Q: What does ωB97M-V//ωB97X-D3(BJ) give for gaseous PCl2(hmds) (name: (bis(trimethylsilyl)amino)dichlorophosphine)?
A: The P 3p character of the added electron's orbital in the geometry-optimised anion is 74 %, the Cl 3p character of the added electron's orbital in the geometry-optimised anion is 14 %, the N 2p character of the added electron's orbital in the geometry-optimised anion is 6 % and the r.m.s. radius of the attached electron's orbital in the geometry-optimised anion is 1.8 Å.